At the r²SCAN with semicore states level, an In atom (bonded to 5 O at 2.05 to 2.34 Å) in amorphous InGaZnO4 of low density (5.53 g/cm³) (defect-free, quenched sample 7) (remark: such values missed their lab check, which had only other elements; a learned potential made the glass) shows a quadrupole coupling C_Q of ¹¹⁵In of -300 MHz.
At the LAK on r²SCAN geometries level, an In atom (with a share of the trapped electrons; neighbours O at 2.12, 2.16 and 2.23 Å; nearest metal In at 2.84 Å; 2.12 Å from the defect) at an O vacancy (charge 0; the missing O was bonded to 4 In; nearest metals In at 2.1 Å, In at 2.2 Å, In at 2.6 Å, In at 2.7 Å and Zn at 3.3 Å) in a-In-Zn-O (cation ratio In:Zn = 5:1) (remark: such values missed their lab check, which had only other elements; a learned potential made the glass; the structure isn't a minimum in HSE06; the sign means little, as η is near 1) shows a quadrupole coupling C_Q of ¹¹⁵In of -184 MHz and a field-gradient asymmetry η of 0.88.
According to LAK on r²SCAN geometries, an In atom (neighbours O at 2.07, 2.08, 2.13, 2.20, 2.30 and 2.57 Å; nearest metal Ga at 3.34 Å; 2.49 Å from the defect) at interstitial H (charge +1; as a hydroxyl; nearest metals Zn at 2.4 Å, In at 2.5 Å, In at 2.7 Å, Ga at 3.0 Å and In at 3.0 Å) in amorphous In-Ga-Zn oxide (In:Ga:Zn = 3:1:2) (remark: such values missed their lab check, which had only other elements; a learned potential made the glass) has a quadrupole coupling C_Q of ¹¹⁵In of -282 MHz and a field-gradient asymmetry η of 0.84.
According to LAK on r²SCAN geometries, an In atom (bonded to 6 O at 2.12 to 2.32 Å) in am-In$_{2}$O$_{3}$ (quenched, defect-free, sample ID 3) (remark: such values missed their lab check, which had only other elements; a learned potential made the glass; the sign means little, as η is near 1) has a quadrupole coupling C_Q of ¹¹⁵In of -144 MHz.
According to r2SCAN, an In atom (neighbours O at 2.06, 2.06, 2.12, 2.19 and 2.22 Å; nearest metal Zn at 3.00 Å; 2.7 Å from the defect) at interstitial H (charge +1; as a hydroxyl; nearest metals In at 2.6 Å, In at 2.7 Å, Zn at 2.9 Å, In at 3.2 Å and In at 3.3 Å) in In-Ga-Zn oxide (amorphous, 4:2:3 metal atomic ratio) (remark: such values missed their lab check, which had only other elements; a learned potential made the glass) has a quadrupole coupling C_Q of ¹¹⁵In of 117 MHz and a field-gradient asymmetry η of 0.44.
At the HSE06 on r²SCAN geometries level, an In atom (bonded to 4 O; 3.33 Å from the defect) at an O vacancy holding two H (charge +2; as one H on metal and a hydroxyl; the missing O was bonded to 2 In and 2 Zn; nearest metals Zn at 2.0 Å, In at 2.1 Å, In at 2.6 Å, Zn at 3.0 Å and Zn at 3.0 Å) in a-In-Zn-O (cation ratio In:Zn = 1:2) (remark: such values missed their lab check, which had only other elements; a learned potential made the glass) shows a quadrupole coupling C_Q of ¹¹⁵In of -154 MHz.
According to r2SCAN, an In atom (neighbours O at 2.15, 2.18, 2.23, 2.24, 2.27 and 2.36 Å; nearest metal Ga at 3.22 Å; 2.99 Å from the defect) at interstitial H (charge +1; as a hydroxyl; nearest metals In at 2.6 Å, In at 2.7 Å, In at 2.8 Å, In at 2.9 Å and In at 3.0 Å) in a-In-Ga-O (cation ratio In:Ga = 3:1) (remark: such values missed their lab check, which had only other elements; a learned potential made the glass; includes a lasting rearrangement of the glass) has a quadrupole coupling C_Q of ¹¹⁵In of 213 MHz and a field-gradient asymmetry η of 0.28.
At the HSE06 on r²SCAN geometries level, an In atom (bonded to 6 O; 2.62 Å from the defect) at interstitial H (charge -1; as a hydroxyl; nearest metals Zn at 2.2 Å, In at 2.4 Å, In at 2.6 Å, Ga at 2.7 Å and Zn at 3.2 Å) in In-Ga-Zn oxide (amorphous, 4:1:1 metal atomic ratio) (remark: such values missed their lab check, which had only other elements; a learned potential made the glass; the structure isn't a minimum in HSE06; metals trap two of the electrons, and in HSE06 such forms are almost never as stable as charge +1; includes a lasting rearrangement of the glass) shows a quadrupole coupling C_Q of ¹¹⁵In of -169 MHz.
At the r2SCAN level, an In atom (bonded to 6 O; 3.83 Å from the defect) at interstitial H (charge -1; as a hydroxyl; nearest metals In at 2.7 Å, In at 2.7 Å, In at 2.9 Å, In at 3.0 Å and Ga at 3.0 Å) in amorphous In-Ga-Zn oxide (In:Ga:Zn = 3:1:1) (remark: such values missed their lab check, which had only other elements; a learned potential made the glass; metals trap two of the electrons, and in HSE06 such forms are almost never as stable as charge +1) shows a quadrupole coupling C_Q of ¹¹⁵In of -268 MHz and a field-gradient asymmetry η of 0.54.
At the r²SCAN with semicore states level, an In atom (bonded to 6 O at 2.09 to 2.27 Å) in In-Ga-Zn oxide (amorphous, 10:1:1 metal atomic ratio) (quenched, defect-free, sample ID 3) (remark: such values missed their lab check, which had only other elements; a learned potential made the glass) shows a quadrupole coupling C_Q of ¹¹⁵In of 243 MHz.
At the HSE06 on r²SCAN geometries level, an In atom (bonded to 5 O; 2.87 Å from the defect) at an O vacancy holding one H (charge +1; as H on metal; the missing O was bonded to 1 In and 2 Ga; nearest metals Ga at 1.9 Å, In at 2.0 Å, Ga at 2.9 Å, In at 3.1 Å and Zn at 3.3 Å) in In-Ga-Zn oxide (amorphous, 1:2:1 metal atomic ratio) (remark: such values missed their lab check, which had only other elements; a learned potential made the glass; includes a lasting rearrangement of the glass) shows a quadrupole coupling C_Q of ¹¹⁵In of 221 MHz.
According to HSE06 on r²SCAN geometries, an In atom (bonded to 6 O; 3.70 Å from the defect) at an O vacancy (charge +2; the missing O was bonded to 2 In and 1 Ga; nearest metals In at 2.0 Å, In at 2.4 Å, Ga at 2.6 Å, Ga at 3.0 Å and Ga at 3.4 Å) in amorphous In-Ga-Zn oxide (In:Ga:Zn = 3:2:1) (remark: such values missed their lab check, which had only other elements; a learned potential made the glass; the sign means little, as η is near 1) has a quadrupole coupling C_Q of ¹¹⁵In of -176 MHz.
At the HSE06 on r²SCAN geometries level, an In atom (bonded to 5 O; 2.51 Å from the defect) at an O vacancy holding one H (charge +1; as H on metal; the missing O was bonded to 3 In and 1 Zn; nearest metals In at 2.0 Å, In at 2.3 Å, In at 2.5 Å, Zn at 2.6 Å and Zn at 2.6 Å) in a-In-Zn-O (cation ratio In:Zn = 1:1) (remark: such values missed their lab check, which had only other elements; a learned potential made the glass) shows a quadrupole coupling C_Q of ¹¹⁵In of 207 MHz.
According to LAK on r²SCAN geometries, an In atom (bonded to 5 O; 3.94 Å from the defect) at an O vacancy holding two H (charge +2; as one H on metal and a hydroxyl; the missing O was bonded to 1 In and 3 Ga; nearest metals Ga at 1.9 Å, Ga at 2.2 Å, Ga at 2.3 Å, In at 2.5 Å and Ga at 3.6 Å) in a-In-Ga-O (cation ratio In:Ga = 1:5) (remark: such values missed their lab check, which had only other elements; a learned potential made the glass) has a quadrupole coupling C_Q of ¹¹⁵In of 320 MHz.
According to r2SCAN, an In atom (bonded to 6 O at 2.16 to 2.34 Å) in In-Ga-Zn oxide (amorphous, 2:2:1 metal atomic ratio) (quenched, defect-free, sample ID 5) (remark: such values missed their lab check, which had only other elements; a learned potential made the glass) has a quadrupole coupling C_Q of ¹¹⁵In of 137 MHz and a field-gradient asymmetry η of 0.74.
According to LAK on r²SCAN geometries, an In atom (bonded to 5 O; to 6 O without the defect; 2.39 Å from the defect) at an O vacancy holding two H (charge +2; as one H on metal and a hydroxyl; the missing O was bonded to 1 In and 2 Ga; nearest metals Ga at 1.8 Å, Ga at 1.9 Å, In at 2.4 Å, Ga at 3.4 Å and In at 3.8 Å) in a-In-Ga-O (cation ratio In:Ga = 1:1) (remark: such values missed their lab check, which had only other elements; a learned potential made the glass) has a quadrupole coupling C_Q of ¹¹⁵In of 288 MHz.